Simulation summary

Q: What does DFT (PBEsol) give for Nb randomly substituted for Sc in scandium trialuminide (Al₃Sc) (Pm3̄m) (12% of Sc sites, equivalent to 2.9 per 100 total lattice sites)?
A: The minimum Nb–Nb nearest-neighbor distance is 4.05 angstrom, the shortest Nb–Sc distance is 4.02 angstrom, the shortest Nb–Al distance is 2.82 angstrom, the minimum Sc–Sc nearest-neighbor distance is 4.02 angstrom, the shortest Sc–Al distance is 2.85 angstrom and the minimum Al–Al nearest-neighbor distance is 2.81 angstrom.